Simulation summary

- MgZnO2 (Pmc21) with Cl on 6.25% of the O sites (2.6×10²¹ cm⁻³), ordered alloy, periodic array of neutral dopants, site beside 2 Mg and 2 Zn, at the undoped r2SCAN lattice, site symmetry m, no spin-orbit coupling: TASK on r²SCAN geometries (remark: the same calculation in HSE06 missed its lab check; another form is close in energy, and other methods may prefer it) m_opt,a of the pristine host under rigid-band electron doping to the same carrier concentration 0.585 m0, Drude optical mass parallel to b for the undoped host bands rigidly filled with the same number of conduction electrons 0.621 m0, m_opt,∥c (undoped host, RBA, matched electron concentration) 0.593 m0